Computed values

Calculations on KCuO₂ [Cmcm, orthorhombic] with an independent-particle absorption spectrum (r²SCAN, shifted to HSE06's gap) yield an ion-clamped dielectric constant within the independent-particle approximation (IPA) of 3.49, an independent-particle birefringence Δn in the long-wavelength limit of 0.609, an index of refraction n(λ → ∞) at the independent-particle level of 1.87, an Abbe's number of 13.7 and a calculated offset of the absorption edge above Eg of 0.56 eV.